According to DFT (r2SCAN), GaAl3 (space group I4/mmm) has an absorption cross section per particle volume (C_abs/V) for a small sphere immersed in water, 400 to 700 nm of 2.2 μm²/μm³ and an absorption cross section per particle volume (C_abs/V) for a small sphere immersed in water, 700 to 1350 nm of 0.94 μm²/μm³. According to DFT (r2SCAN), Mn3Sb2 (space group R-3m) has a maximum sphere-projected spin moment of 3.83 Bohr magnetons and an E(best non-AM order) − E(best AM order) of -34 meV per magnetic atom. According to DFT (r2SCAN), Mn3Co (space group P-1) has an elastic constant C24 of -12.7 GPa, an elastic constant C25 of -0.8 GPa, an elastic constant C26 of -35.7 GPa, an elastic constant C34 of -3.9 GPa, an elastic constant C35 of 2.5 GPa and an elastic constant C36 of 32.3 GPa. At the r2SCAN+rVV10 level, Cs3AcPu2S6 (space group C2/m) shows an n-type DOS effective mass of 17 m_0, an effective density of states in the conduction band at room temperature of 1.8e+21 cm⁻³, a gap to the next-higher conduction band in the same spin channel of 0.00 eV, a hole DOS effective mass of 21 m_0, an effective valence band density of states (300 K) of 2.4e+21 cm⁻³ and an E(VB) − E(VB−1) in the spin channel of the valence-band maximum of 0.00 eV. According to DFT (r2SCAN), HfPd6Ga (space group P4/mmm) has a Hf 5d partial density of states at the Fermi level per eV per Hf atom of 0.20, a Pd 4d partial density of states at the Fermi level per eV per Pd atom of 0.28, a Ga 4s partial density of states at the Fermi level per eV per Ga atom of 0.022 and a Ga 4p partial density of states at the Fermi level per eV per Ga atom of 0.11. At the DFT (r2SCAN) level, Bi3Zn2Ta3O14 (space group R-3m) shows a me* of 0.52 m_0. According to r2SCAN+rVV10, K2BaThSe4 (space group P2/m) has a mean Bader effective charge QB of K of 0.81 e, a mean Bader effective charge QB of Ba of 1.42 e, a mean Bader effective charge QB of Th of 2.25 e and a mean Bader effective charge QB of Se of -1.32 e. According to DFT (r2SCAN), V3W2Mo3 (space group Immm) has an unscreened plasma energy of the conduction electrons of 6.83 eV, a minimum principal-axis bare plasma energy ħω_p,min of 6.02 eV, a position of the lowest plasmon resonance of 11.39 eV, a plasmonic FOM (−Re ε/Im ε) at 633 nm of 0.05, a solar absorptance of an opaque sample of 34 % and a luminous transmittance T_lum for a 10 nm thin film of 16 %. According to DFT (r2SCAN), YbNb(BO3)2 (space group R-3) has a lightness in the CIE L*a*b* color space of 39, an a* of 1, a color parameter b* of -2 and a chroma C* of 2. According to DFT (r2SCAN), LaMgCu2Ge2 (space group P-3m1) has a mean atoms-in-molecules (AIM) basin volume for La of 22.8 Å^3, a mean atoms-in-molecules (AIM) basin volume for Mg of 5.7 Å^3, a mean atoms-in-molecules (AIM) basin volume for Cu of 17.2 Å^3 and a mean atoms-in-molecules (AIM) basin volume for Ge of 23.9 Å^3. According to r2SCAN+rVV10, C16H10N4 (space group P-1) has an elastic constant C24 of -6.2 GPa, an elastic constant C25 of -3.5 GPa, an elastic constant C26 of 2.9 GPa, an elastic constant C34 of -10.6 GPa, an elastic constant C35 of -2.8 GPa and an elastic constant C36 of 6.7 GPa. At the r2SCAN shifted to the HSE06 gap level, Cu3As4O6F6 (space group Cm) shows a direct absorption onset at α = 1 μm⁻¹ of 3.46 eV, a theoretical offset of the absorption onset above the band gap of 0.02 eV, a direct absorption onset at α = 10 μm⁻¹ of 3.50 eV, an α at 589 nm (direct transitions only) of 0.00 per μm and a η_max of an ideal 0.5 μm thick solar cell (direct transitions only) of 1.4 %.